Computed values

compound & symmetry & system & functional & remark & result \\
\hline
diamond-cubic Ge & Fd-3m & In on Ge's site next to In on Ge's site & HSE06 & - & E$_{b}$ (E$_{F}$ at the VBM, energy released on pairing) 0.13 eV; E$_{b}$ (E$_{F}$ at midgap, energy released on pairing) -0.51 eV; E$_{b}$ (E$_{F}$ at the CBM, energy released on pairing) -0.70 eV; E$_{b}$ (neutral pair from neutral constituents, energy released on pairing) 0.13 eV \\
FeRhO$_{3}$ & R$\bar{3}$c & randomly substituted solid solution & r2SCAN+U & - & site-averaged size of the atomic-sphere spin moment on iron 3.88 Bohr magnetons; site-averaged size of the atomic-sphere spin moment on oxygen 0.07 Bohr magnetons \\
(0001) LaTa$_{7}$O$_{19}$ surface & P$\bar{6}$c2 & terminated by a half layer of O, with O beneath & r²SCAN & - & filled surface-state level above E$_{v}$ 0.76 eV; isotropic part of the surface stress tensor (positive for tension) 2.1 N/m \\
GdOBr & P4/nmm & neutral O vacancy defect, O-rich & r2SCAN+rVV10 & - & unrelaxed formation energy E$_{f}$ 6.86 eV; ΔM$_{net}$ 0.0 Bohr magnetons \\
perovskite LaYO$_{3}$ & - & O vacancy defect, site 8d at 0.19 0.57 0.69 & r2SCAN with HSE06 band edges & further charges may be stable & no. of unpaired electrons for defect charge +2 0.00; no. of unpaired electrons for defect charge +1 1; no. of unpaired electrons for defect charge 0 0.00; no. of unpaired electrons for defect charge -1 1; no. of unpaired electrons for defect charge -2 2 \\
In2TeSe4 & I4/m & In vacancy, in the growth that favours it most & r2SCAN+rVV10 with HSE06 band edges & - & energy of formation for net charge +3 with the electron chemical potential at the VBM 2.34 eV; energy of formation for net charge +2 with the electron chemical potential at the VBM 2.13 eV; energy of formation for net charge +1 with the electron chemical potential at the VBM 2.07 eV; energy of formation for net charge 0 with the electron chemical potential at the VBM 2.23 eV; energy of formation for net charge -1 with the electron chemical potential at the VBM 2.66 eV \\
(001) CdZn$_{4}$Se$_{5}$ surface & I$\bar{4}$m2 & terminated by a half layer of Zn, with Se, Zn, Se, Zn, Se and Cd beneath, from the bulk band edges & r²SCAN & - & electron affinity χ 4.07 eV \\
(100) BaVO$_{3}$Cl surface & Pnma & Ba-terminated, with O beneath, from the bulk band edges & r²SCAN & - & electron affinity χ 2.99 eV \\
BaPtGe$_{1.5}$Si$_{1.5}$ & I4mm & randomly substituted solid solution & r²SCAN & - & alloy mixing energy E$_{mix}$ 3.2 meV atom⁻¹; regular-solution coefficient of the mixing energy 0.022 eV per shared site; crystal density 7.76 g cm⁻³; unit-cell volume increase over the Vegard value 0.0 % \\
(100) B1 CsH surface & - & CsH-terminated, with CsH beneath, from the bulk band edges & HSE06 & - & electron affinity χ 0.58 eV \\
MgGa$_{2}$SiN$_{4}$ & I$\bar{4}$2m & Si antisite on the Ga site & r2SCAN with HSE06 band edges & - & trap level E$_{t}$ − E$_{v}$ (+/0) 4.15 eV; donor ionization energy (+/0) 0.05 eV \\
Mn$_{3}$Co$_{4}$Si & I4/mmm & - & r²SCAN & - & net spin moment 1.62 μB/atom \\
chalcopyrite AgAlS$_{2}$ & - & P dopant on a S site & r2SCAN with HSE06 band edges & - & no. of unpaired electrons for defect charge +1 0.00; no. of unpaired electrons for defect charge 0 1; no. of unpaired electrons for defect charge -1 0.00 \\
β-Si$_{3}$N$_{4}$ & - & Ti dopant on a Si site complexed with a H interstitial & HSE06 & - & E$_{b}$ (E$_{F}$ at the VBM, energy released on pairing) 0.07 eV; E$_{b}$ (E$_{F}$ at midgap, energy released on pairing) 0.19 eV; E$_{b}$ (neutral pair from neutral constituents, energy released on pairing) 1.26 eV \\
(110) Ag$_{2}$GaBSe$_{4}$ surface & I$\bar{4}$ & Se-terminated, with AgGa beneath and, on the other side, Se-terminated, with AgB beneath & r²SCAN & - & average surface energy of the two slab faces 0.29 J/m²; average of the principal surface stresses (mean of both faces, tension positive) 0.9 N/m \\
(100) Sc$_{3}$Ni$_{2}$Si$_{3}$ surface & Cmcm & Sc$_{3}$Ni$_{2}$Si$_{3}$-terminated, with Sc$_{3}$Ni$_{2}$Si$_{3}$ beneath & r²SCAN & - & outward relaxation of surface Sc atoms relative to the slab center -0.05 Å; outward relaxation of surface Ni atoms relative to the slab center -0.15 Å \\
(10$\bar{1}$1) Chevrel-phase YMo$_{6}$S$_{8}$ surface & - & terminated by a half layer of Y, with S beneath & r²SCAN & - & outward relaxation of surface Y atoms relative to the slab center -1.71 Å \\
(001) Gd$_{3}$Y$_{13}$O$_{24}$ surface & C2 & YO$_{3}$-terminated, with 2 Y beneath, from the bulk band edges & r²SCAN & - & electron affinity χ 0.56 eV \\
(110) NiSb$_{2}$F$_{8}$ surface & C2/c & terminated by 2 F, with Sb beneath & r2SCAN+U & - & surface energy 0.16 J/m² \\
scheelite-type KTcO$_{4}$ & I4$_{1}$/a & F dopant on an O site & r2SCAN with HSE06 band edges & - & no. of unpaired electrons for defect charge +1 0.00; no. of unpaired electrons for defect charge 0 1 \\
(010) CuBSeS surface & Cc & Se-terminated, with Cu beneath, from the bulk band edges & HSE06 & - & ionization potential 5.54 eV \\
β-Mg$_{2}$P$_{2}$O$_{7}$ & - & Cu dopant on a Mg site, in the growth that favours it most & r2SCAN with HSE06 band edges & - & ΔH$_{f}$ (E$_{F}$ = E$_{VBM}$ + E$_{g}$/2) 0.31 eV \\
(100) Ga$_{3}$Cl$_{7}$ surface & Pna2$_{1}$ & terminated by a half layer of Cl, with Cl beneath & r2SCAN+rVV10 & - & isotropic part of the surface stress tensor (positive for tension) -0.1 N/m \\
arsenopyrite-type RhP2 & P21/c & N on P's site, site 4e at 0.17 0.12 0.81, in the growth that favours it most & r2SCAN with HSE06 band edges & - & energy of formation for net charge 0 with the electron chemical potential at the VBM 2.69 eV; energy of formation for net charge -1 with the electron chemical potential at the VBM 3.59 eV; energy of formation for net charge -2 with the electron chemical potential at the VBM 4.57 eV \\